Computed values

KLuO₂ in R-3m, #166; HSE06; computed minimum direct energy gap 5.45 eV; computed fundamental gap including spin–orbit effects 5.40 eV